Simulation summary

Formula & Case & Functional & Remark & Orders of magnitude by which uptake on Ru(0001) is faster than on SiO$_{2}$ at 150 °C & Orders of magnitude by which uptake on Ru(0001) is faster than on SiO$_{2}$ at 250 °C \\
\hline
clean ruthenium (0001) versus OH-terminated amorphous SiO$_{2}$ (4.1 OH/nm²) & initial uptake of pentakis(dimethylamido)tantalum after the inhibitor acetic acid (100 Pa; a layer with a one-molecule gap in each cell wherever it stays), p$_{precursor}$ = 10 Pa & transition-state theory on r2SCAN+rVV10 (no better than guessing on published processes) & this method missed its lab check on sticking probabilities; first steps on ideal surfaces, not a film's selectivity; one patch of a glass that a learned potential made; the slab has a lower form; this approach missed its lab check on selectivity; uptake on Ru(0001) is rough; uptake on SiO2 is rough & -19.8 & -16.4 \\